1. rhombohedral Tb$_{2}$AuAl$_{6}$Si$_{4}$ [R$\bar{3}$m, #166]: r²SCAN formation energy -0.4 eV per atom
2. NaPbBi [Cmc21]: r2SCAN+rVV10 formation energy -0.3 eV per atom
3. tetragonal Sr$_{2}$Pd$_{3}$CuSb$_{4}$ [P$\bar{4}$m2, #115]: r²SCAN formation energy -0.7 eV per atom
4. orthorhombic Tb$_{2}$TeS$_{2}$ [Immm, #71]: r2SCAN+rVV10 formation energy -2.2 eV per atom
5. monoclinic Y$_{6}$GeAs$_{2}$S$_{3}$ [C2/m, #12]: r²SCAN formation energy -2.0 eV per atom
6. tetragonal Sc$_{3}$BC$_{3}$ [P4/mmm, #123]: r²SCAN formation energy -0.7 eV per atom
7. CuPt4Se8 [F-43m]: r²SCAN formation energy -0.4 eV per atom
8. tetragonal K$_{2}$CuF$_{5}$ [P4/mmm, #123]: r²SCAN formation energy -2.4 eV per atom